Simulation summary

Within HSE, the (11-20) facet of PbSn2S3 [P-3m1] (d_slab = 4.1 Å) is found to have a calculated minimum direct energy gap of 2.213 eV.

Within OFR2, neutral interstitial H (H_i) in LaRh2P2 [P3_221] (relative to the pure elements, supercell of 30 atoms) (remark: doubtful: it includes the strain energy of another functional's geometry) is found to have a formation energy E_f of 0.43 eV.

rock-salt hafnium mononitride [Fm-3m] was studied in PBEsol+SOC, where its calculated band-gap energy equals 0.00 eV. As measured, HfN (Fm-3m) has a band gap of 0 eV (a metal, no gap).

SrAgSBr [P4/nmm] was studied in HSE, where its average volume per atom equals 26.2 Å3/atom.

Within PBEsol+DMFT, BaPdO3 [P6_3mc] is found to have a largest lasting magnetic moment of any d shell in the paramagnetic regime of 0.043 Bohr magnetons and a largest instantaneous d-shell magnetic moment of 1.110 Bohr magnetons.

Cd substituting for In (CdIn) (next to 3 Cu, 3 In and 8 Ni) in Ni5Cu3In4 [P3m1] (sublattice concentration 1/12) was studied in HSE (remark: doubtful: it includes the strain energy of another functional's geometry), where its substitution energy equals 0.51 eV.

The (010) facet of SrZn2F6 [C2/m] (d_slab = 6.0 Å) was studied in HSE, where its mean NN distance equals 2.010 Å, its film thickness t from the outermost nuclear positions equals 4.903 Å and its shortest interatomic contact equals 1.854 Å.

Within BEEF-vdW, CoNiAuAgSn4 [Cm] is found to have a mean density of states in a window of roughly ±0.4 eV centred on E_F of 0.629 states/eV per atom.

Within HSE, Sn substituting for Ga (SnGa) (next to 3 As and 1 P) in Ga8PAs7 [I-42m] (sublattice concentration 1/16) is found to have a calculated largest spacing between adjacent energy levels near the Fermi level of 1.099 eV and a calculated E_gap (HOMO-LUMO) of 0.000 eV.

Within GGA-PBEsol, BaTiF6 [R-3m] is found to have a formation energy of -3.69 eV atom⁻¹.

Sr2Ca2La4In7Sn [R-3m] (distant dopant pair) was studied in GGA-PBEsol, where its mean density of states in a window of roughly ±0.4 eV centred on E_F equals 0.671 states/eV per atom and its defect pairing energy (negative when pairing is favourable) equals -0.035 eV.

A neutral Te interstitial in Hf3S2Se3Te [Cm] (27-atom cell, from the pure elements) was studied in r²SCAN+D3(BJ)-ATM+SOC (remark: doubtful: it includes the strain energy of another functional's geometry), where its formation energy E_f equals 2.69 eV.

I substituting for Cl (ICl) in Tl3ClBr2 [C2/m] (sublattice concentration 1/5) was studied in r²SCAN, where its substitution energy equals 0.61 eV.

Within GGA-PBEsol, Pd5Te [C2/m] is found to have a lattice constant a of 8.774 Å, a b of 4.064 Å, a lattice parameter c of 5.556 Å, a crystallographic density D_x of 11.74 g/cc, a mean NN distance of 2.735 Å and a β (conventional cell) of 109.6 deg.

A neutral In vacancy (10-fold site) in CaPd2In7 [I4/mmm] (30-atom cell) was studied in GGA-PBEsol, where its mean density of states in a window of roughly ±0.4 eV centred on E_F equals 0.430 states/eV per atom.

Pb substituting for Al (PbAl) in ZnCrAlS4 [Imma] (sublattice concentration 1/4) was studied in GGA-PBEsol, where its net spin magnetization integrated over the cell equals 11 Bohr magnetons and its max. atomic spin moment m_s equals 2.609 Bohr magnetons.

Within HSE, a (100) film of Mn2Pt5Zn (about 8 Å thick ({110} on the underlying cubic axes), with Fe for the outermost Mn) is found to have a work function Φ of 4.64 eV.

The (0001) facet of VPt3 [P6_3/mmc] (d_slab = 6.7 Å) was studied in GGA-PBEsol, where its surface energy σ equals 1.91 J m⁻².

I substituting for Br (IBr) (site 1 of 2) in Na2AgSbBr6 [R3] (sublattice concentration 1/24) was studied in r²SCAN, where its lattice constant a equals 7.316 Å, its lattice parameter c equals 19.69 Å, its average nearest-neighbor distance at the 4-coordinate dopant site equals 3.059 Å and its ΔV_atom/V_atom equals 0.966 %.

Within LDA, Mn4VFeAl2 [P4/mmm] is found to have a mean density of states in a window of roughly ±0.4 eV centred on E_F of 0.985 states/eV per atom, an electron spin polarization in an energy window around E_F of -22.25 % and a max. atomic spin moment m_s of 1.533 Bohr magnetons.

Sb substituting for Hg (SbHg) in Cu2HgSiSe2Te2 [Fmm2] (sublattice concentration 1/4) was studied in MACE-MPA-0 (machine-learned potential), where its substitution energy equals 0.80 eV.

Within GGA-PBEsol, the (11-20) facet of CaY3 [P-6m2] (d_slab = 5.4 Å) is found to have a calculated band-gap energy of 0.00 eV.

The (100) facet of rutile chromium dioxide (d_slab = 6.6 Å) was studied in rev-vdW-DF2+U, where its magnetic moment per atom equals 0.67 μB per atom.

A neutral Li interstitial in Li2TlMnBr6 [P-1] (30-atom cell) was studied in r²SCAN, where its largest host-atom relaxation distance equals 0.711 Å.